[PET-MAD-S 1.6 (machine-learned potential)] CaF6LuRb in P-6: volume = 13.5 Å³ per atom
[GGA-PBEsol] Al9CoRuW in R3: net moment = 0.10 μB per atom
[MACE-MPA-0 (machine-learned potential)] Cd5Pb3S7Te in Cm: shear modulus (Hill average) = 5.96 GPa, Young's modulus (Hill average) = 16.35 GPa, Poisson's ratio (Hill average) = 0.372, longitudinal speed of sound in a polycrystal = 2.348 km/s, transverse speed of sound in a polycrystal = 1.059 km/s, elastic Debye temperature = 114.4 K
[r²SCAN] rhombohedral Bi2Te3, uniaxial strain ∥ [0001]: +2.4%: hole mass (harmonic mean over directions) = 0.256 m_e [expt.: unstrained Bi2Te3 (R-3m): hole mass = 0.21 m_e (300 K)]
[GW (G0W0@HSE06)] F7K3Mg2 in I4/mmm: onset of strong absorption (10 per μm) = 11.85 eV, reflectance at 589 nm = 2.102 %, refractive index at 589 nm = 1.339, extinction coefficient at 589 nm = 0.000, refractive index at 193 nm = 1.370, extinction coefficient at 193 nm = 0.000
[SevenNet-0 (machine-learned potential)] VTaFe4 in F-43m: bulk modulus = 156 GPa
[MS2] AgMg6Ni2 in P-3m1: density of states within about 0.2 eV of the Fermi level = 0.460 states/eV per atom
[GGA-PBEsol] CrTe2 in C2/m, 120° spiral magnetic order: mean distance to the nearest neighbour = 2.656 Å
[M05] Cd2TaN3 in C2/m, +0.8% uniaxial strain along [100]: calculated smallest direct gap = 2.954 eV
[LDA] Fe2LaSn in P63/mmc, cell parameters taken from LaFe2Ge: net moment = 0.55 μB per atom
[GGA-PBEsol] Co6IrPtSi4 in Pm, (001) biaxial strain, ε = -0.5%: volume = 11.2 Å³ per atom
[HSE12s] Fe3CoPtNi7 in Pmmm: density of states within about 0.4 eV of the Fermi level = 0.234 states/eV per atom, spin polarisation near the Fermi level = -26.02 %, largest spin moment on one atom = 3.551 μB
[r2SCAN+rVV10] Br2I4NbRb2 in I4/mmm (remark: doubtful: a missing or small moment may come from starting with too little spin, or none): density of states within about 0.2 eV of the Fermi level = 0.922 states/eV per atom
[r²SCAN] Al7Cu2Pt5 in Cmmm: longest distance from Cu to its first shell of neighbours = 2.902 Å
[AK13] AlLuO8Ta2 in P2: median energy of the optical transitions = 9.323 eV
[GGA-PBEsol] CdMg5SSe5 in P3m1: bulk modulus = 50 GPa